DFT results

## Li_i near the a-Al₂O₃/a-InGaZn₄O₇ interface, 1.3 Å into the amorphous Al2O3 from interface 1, bonded to 4 O at charge +1
TASK results
remark: one site in one model; shallow levels aren't counted
q for E_VBM ≤ E_F ≤ E_CBM in a-InGaZn₄O₇: 1 e

## O-site N near the a-HfO₂/a-InGaZn₄O₇ interface, 1.7 Å from interface 2 in a-HfO₂, coordinated by 3 Hf
r2SCAN results
remark: one site in one model; shallow levels aren't counted; includes a wider rearrangement of the stack; a more oxidized form may be more stable
q for E_VBM ≤ E_F ≤ E_CBM in a-InGaZn₄O₇: 5 e